First-principles data

According to RPBE, Si diffusion in fcc Rh (bulk) (remark: the same calculation in r2SCAN missed its lab check) has a substitutional Si energy relative to the most stable Si site there of 0.00 eV and an energy of the Si_Rh–V_Rh pair relative to the most stable Si state there of 1.59 eV.